Calculated properties

| crystal | space group | system | method | remark | result |
|---|---|---|---|---|---|
| orthorhombic GeSi3O8 | Cmmm, #65 | +1.6% (001) biaxial strain | PET-OMAD-S (machine-learned potential) | - | strain energy per atom 5.705 meV/atom; average in-plane stress (tensile positive) 6.748 GPa |
| 211 MAX phase Zr2AlC | - | - | r2SCAN meta-GGA | - | average volume per atom 17.4 A^3/atom |
| In3Ga3P2As4 | Pm | - | DFT (PBEsol) | doubtful: the gap is so narrow that the bands may be crossed or inverted | calculated minimum direct band gap 0.062 eV |
| W3MoO12 | P4mm | - | r2SCAN meta-GGA | - | enthalpy of formation -2.24 eV/atom |